DFT results

We ran DFT-PBEsol on Y8Pt3PSe4 (space group No. 166) and found that its average DOS within approximately ±0.4 eV of the Fermi level is 0.626 states/eV per atom.
We ran r2SCAN+rVV10 on a (110)-oriented Fr2NiCl6 surface (space group No. 225) (slab thickness = 14.5 Å) and found that its surface energy per unit area is 0.22 J/m^2.
We ran DFT (LDA) on Sb(S)^{×} in Sb4Te2S (space group No. 166) (28-atom supercell) and found that its computed E_gap (HOMO-LUMO) is 0.000 eV.
When a (010)-oriented Si3Ge2Sn surface (space group No. 8) (4.0 Å thick hydrogen-passivated film) is calculated with DFT-r2SCAN, the conduction band minimum below the vacuum level is 2.93 eV.
When W3MoSe5Te3 (space group No. 1) is calculated with MS2, the computed largest spacing between adjacent energy levels near the Fermi level is 0.992 eV and the computed E_gap (HOMO-LUMO) is 0.992 eV.
When a slab model of the (110) surface of Ru2AuAl3 (slab thickness of about 11 Å, indexed in the ordered cell, Al atoms nearest the surface replaced with In) is calculated with DFT-PBEsol, the mean nearest-neighbour distance is 2.556 angstrom, the thickness d from the bottommost to the topmost atom is 9.715 angstrom and the substituent–host nearest-neighbor distance in the film is 2.647 angstrom.
When Au(Co) in VIrCoGa (space group No. 216) (1-in-8 replacement) is calculated with TM (remark: doubtful: it includes the strain energy of another functional's geometry), the substitution energy E_sub is 1.78 eV.
We ran DFT-HSE06 on Al(Zn) in Mg3Zn2 (space group No. 12) (1-in-12 replacement) and found that its average DOS within approximately ±0.4 eV of the Fermi level is 0.275 states/eV per atom.
When B(i)^{×} in BaNi2Ga2 (space group No. 63) (30-atom supercell) is calculated with r2SCAN+SOC, the average DOS within approximately ±0.4 eV of the Fermi level is 0.568 states/eV per atom.
When Pt5NiGe3 (space group No. 38) is calculated with DFT-HSE06, the average DOS within approximately ±0.2 eV of the Fermi level is 0.201 states/eV per atom.
When Y2ScWHf3N8 (space group No. 12) is calculated with MACE-MPA-0 (machine-learned potential), the shear sound speed (polycrystalline) is 3.732 km/s and the elastic Debye temperature θD is 526.8 K.
When a (110)-oriented Zr6C3O2 surface (space group No. 12) (slab thickness = 14.1 Å) is calculated with BEEF-vdW (remark: doubtful: it includes the strain energy of another functional's geometry), the surface energy per unit area is 2.49 J/m^2.
When Mo(Co) in CsCl-type cobalt monosilicide (space group No. 221) (1-in-16 replacement) is calculated with r2SCAN+rVV10, the substitution energy E_sub is 0.52 eV.
When Cl(O) (site 2 of 2) in YScCu2O4 (space group No. 164) (1-in-16 replacement) is calculated with PBEsol+U, the net magnetic moment of the simulation cell (spin only) is 1 μ_B and the largest local magnetic moment (spin contribution) is 0.135 μ_B.
When a (001)-oriented λ-manganese(IV) oxide surface (slab thickness = 8.0 Å) is calculated with DFT-PBEsol (remark: not the ground state), the largest local magnetic moment (spin contribution) is 2.550 μ_B.
We ran DFT-r2SCAN on a (100)-oriented Ag3SiTe4 surface (space group No. 121) (slab thickness = 9.2 Å) (remark: doubtful) and found that its average DOS within approximately ±0.2 eV of the Fermi level is 0.245 states/eV per atom.
When a slab model of the (101) surface of Hf3Ru2Pd (around 12 Å thick, {310} surface in the parent cubic setting, substitutional Co on the outermost Ru sites) is calculated with HSE12s (remark: doubtful), the electron work function is 3.96 eV.
When a (100)-oriented Pb5SSe3Te surface (space group No. 107) (slab thickness = 8.7 Å) is calculated with DFT-HSE06, the mean nearest-neighbour distance is 2.849 angstrom, the vertical distance between the film's topmost and bottommost nuclei is 8.177 angstrom and the minimum atomic pair distance r_min is 2.714 angstrom.
When a (100)-oriented Sc2In2GaN5 surface (space group No. 12) (slab thickness = 13.8 Å) is calculated with BLYP, the electron work function is 4.63 eV.
We ran MACE-MPA-0 (machine-learned potential) on V(C)^{×} (next to 3 Ta and 3 Y) in Y2Ta2C3 (space group No. 2) (supercell size: 35 atoms, reference: pure elements) and found that its E_f is 2.10 eV.
We ran r2SCAN-L on V(P)^{×} (site 1 of 3) in In4NP3 (space group No. 156) (supercell size: 32 atoms, reference: pure elements) and found that its E_f is 2.19 eV.
When Cd(i)^{×} in Cd4Zn2S3Te3 (space group No. 156) (supercell size: 36 atoms, reference: pure elements) is calculated with DFT-HSE06 (remark: doubtful: it includes the strain energy of another functional's geometry), the E_f is 2.28 eV.
When a neutral Hf-on-Ga antisite (next to 8 Ga and 4 Zr) in HfZrGa6 (space group P4/mmm) (32-atom cell) is calculated with DFT-PBEsol, the average DOS within approximately ±0.4 eV of the Fermi level is 0.379 states/eV per atom.
We ran r2SCAN+rVV10 on Sc3Hf3MnSe2 (space group P-62m) and found that its volume is 19.1 Å3/atom.